{"compound": "orthorhombic Cu2Rh4B3", "space_group": "Amm2", "system": "neutral Rh vacancy (VRh) (site 2 of 4), 36-atom cell", "method": "BEEF-vdW", "density of states within about 0.4 eV of the Fermi energy [states/eV per atom]": 0.312}
{"compound": "orthorhombic Li2SiO3 (lithium metasilicate)", "space_group": "Cmc21", "system": "(110) surface, 4.7 Å film", "method": "r2SCAN meta-GGA", "surface energy σ [J m-2]": 1.10}
{"compound": "kotulskite (palladium monotelluride)", "system": "(10-10) surface, 14.4 Å film", "method": "DFT (PBEsol)", "density of states within about 0.2 eV of the Fermi energy [states/eV per atom]": 0.477}
{"compound": "hexagonal magnesium diboride", "system": "(10-11) surface, 10.6 Å film", "method": "r2SCAN+rVV10", "density of states within about 0.2 eV of the Fermi energy [states/eV per atom]": 0.229}
{"compound": "trigonal W3NbSe6Te2", "space_group": "P3m1", "method": "r2SCAN+rVV10", "density of states within about 0.4 eV of the Fermi energy [states/eV per atom]": 0.239}
{"compound": "rhombohedral YLaSbTe", "space_group": "R3m", "system": "neutral Y vacancy (VY), 28-atom cell", "method": "r2SCAN meta-GGA", "density of states within about 0.4 eV of the Fermi energy [states/eV per atom]": 0.347}
{"compound": "monoclinic Al6PAs5", "space_group": "C2", "method": "DFT (PBEsol)", "remark": "without LO-TO splitting", "highest phonon wavenumber at q = 0 (without LO–TO splitting) [cm^-1]": 406}
{"compound": "tetragonal Ga3BP4", "space_group": "P-4m2", "system": "Hg substitutional on Ga (HgGa) (site 2 of 2), 1 in 12", "method": "GAM", "calculated HOMO-LUMO gap [eV]": 0.000}
{"compound": "tetragonal PrSF", "space_group": "P4/nmm", "system": "(100) surface, 5.8 Å film", "method": "HSE06 hybrid DFT", "magnetic moment [μ_B/atom]": 0.67}
{"compound": "Sc6As2S", "space_group": "C2/m", "method": "PET-OMAD-S (machine-learned potential)", "min. optical phonon freq. at Γ (imag. as negative) [cm^-1]": 94.44}
{"compound": "trigonal NaCsPH", "space_group": "P3m1", "system": "(11-20) surface, 15.2 Å film", "method": "r2SCAN+D3(BJ)", "EA [eV]": 1.74}
{"compound": "monoclinic Cd2BaRb2Se4", "space_group": "C2/m", "method": "PET-MAD-S 1.6 (machine-learned potential)", "formation energy [eV/atom]": -1.38}